Simulation summary

BLYP gives CaPtLi2 (P4/mmm) a lowest optical phonon frequency at Γ (imaginary shown as negative) of -47.91 1/cm. GGA-PBEsol predicts that chalcopyrite AgGaSe<sub>2</sub> (at a pressure of 1.5 GPa) has a lowest optical phonon frequency at Γ (imaginary shown as negative) of 17.02 1/cm. rev-vdW-DF2 gives B2AsN (P-4m2) a lowest optical phonon frequency at Γ (imaginary shown as negative) of 315.4 1/cm. r²SCAN gives Hf<sub>2</sub>Si (I4/mcm, no. 140) ((001)-plane biaxial strain: -1.2%) a lowest optical phonon frequency at Γ (imaginary shown as negative) of 110.4 1/cm.